We ran r2SCAN on MgAg4Zn2 [I4/mmm] and found that its mean Bader charge (Mg) is 1.55 e, its mean Bader charge (Ag) is -0.50 e and its mean Bader charge (Zn) is 0.22 e.

When Nb₆Al₇ [No. 166] is calculated with r2SCAN, the mean Bader charge (Nb) is 0.27 e and the mean Bader charge (Al) is -0.23 e.

We ran r2SCAN on HfGa₃ [No. 139] and found that its mean Bader charge (Hf) is 1.29 e and its mean Bader charge (Ga) is -0.43 e.

When Rb₂CaV₂O₇ [No. 14] is calculated with r2SCAN, the mean Bader charge (Rb) is 0.87 e, the mean Bader charge (Ca) is 1.65 e, the mean Bader charge (V) is 2.23 e and the mean Bader charge (O) is -1.12 e.